Simulation summary

formula & symmetry & system & experiment & theory & result \\
\hline
Ti4GaAlC3 & P2/m & - & - & DFT-r2SCAN & density 4.83 g/cm³; cohesive energy 6.14 eV/atom; states at Fermi level 0.202 per eV per atom \\
AcCuO3 & Pm-3m & - & - & r2SCAN+U & density 9.35 g/cm³; energy above competing phases -37 meV/atom \\
cubic PtP4F12 & I-43m, No. 217 & - & - & r2SCAN+rVV10 & density 3.52 g/cm³; energy above competing phases 16 meV/atom; cohesive energy 4.29 eV/atom \\
Bi5Ge2O12 & C2/m & - & - & DFT-r2SCAN & density 8.68 g/cm³; energy above competing phases 87 meV/atom; cohesive energy 4.19 eV/atom; states at Fermi level 0.12 per eV per atom \\
orthorhombic CaCu3Al2 & Pnma, No. 62 & - & - & DFT-r2SCAN & density 4.64 g/cm³; energy above competing phases 36 meV/atom; cohesive energy 3.77 eV/atom; states at Fermi level 0.40 per eV per atom \\
monoclinic Mg2TaN3 & C2/c, No. 15 & - & - & DFT-r2SCAN & density 6.14 g/cm³; energy above competing phases -203 meV/atom; cohesive energy 5.61 eV/atom \\
K3RhHfSb3F24 & Pmm2 & - & - & DFT-r2SCAN & density 4.02 g/cm³; energy above competing phases 79 meV/atom; cohesive energy 4.11 eV/atom \\
trigonal Hg3Ga2S6 & P3_1, No. 144 & NM calculation & - & DFT-r2SCAN & density 5.92 g/cm³; cohesive energy 2.73 eV/atom \\
B1 yttrium monobismuthide & - & - & - & DFT-r2SCAN & density 7.83 g/cm³; energy above competing phases -282 meV/atom; cohesive energy 4.33 eV/atom; states at Fermi level 0.11 per eV per atom \\
monoclinic BiOsSe & P2_1/c, No. 14 & - & density 12.54 g/cm³ (arsenopyrite type, 298 K, X-ray density) & DFT-r2SCAN & density 12.37 g/cm³; energy above competing phases 205 meV/atom; cohesive energy 4.34 eV/atom \\
triclinic Mg8AlTe6Se3 & P1, No. 1 & - & - & HSEsol & density 3.74 g/cm³ \\
tetragonal Ac3Si6N11 & P-42_1m, No. 113 & - & - & DFT-r2SCAN & density 6.35 g/cm³; energy above competing phases 6 meV/atom; cohesive energy 6.04 eV/atom \\
tetragonal Ba5Lu2Hf2O11F2 & I4/mmm, No. 139 & - & - & DFT-r2SCAN & density 7.57 g/cm³; cohesive energy 6.56 eV/atom \\
ScTiNiSi2 & Pmmn & - & - & DFT-r2SCAN & density 4.63 g/cm³; energy above competing phases 87 meV/atom; cohesive energy 5.32 eV/atom; states at Fermi level 0.64 per eV per atom \\
orthorhombic ditantalum pentoxide & Pmmn, No. 59 & - & Ta2O5 (phase not stated): density 7.93 g/cm³ (298 K), cohesive energy 7.16 eV per atom (atomization enthalpy at 298 K, from measured heats, thermochemical cycle) & DFT-r2SCAN & density 7.59 g/cm³; energy above competing phases 13 meV/atom; cohesive energy 7.34 eV/atom \\
tetragonal BaAg2O4 & I4_1/a, No. 88 & - & - & DFT-r2SCAN & density 6.55 g/cm³; energy above competing phases -90 meV/atom; cohesive energy 3.81 eV/atom \\